Calculated properties

RPBE run on Ta-vacancy diffusion along the (10-12) twin boundary in WC-type TaN (remark: not checked against measurements; the defect probably lies lower away from the boundary) finished: E_seg relative to the same defect in bulk TaN (negative = bound) = -0.46 eV